| Crystal | Space group | Method | Result |
|---|---|---|---|
| KYS$_{2}$ (potassium yttrium sulfide) | R-3m, #166 | DFT-PBE | bulk modulus 43 GPa |
| GeTiO3 | Pm-3m | RPBE | calculated smallest direct gap 2.258 eV |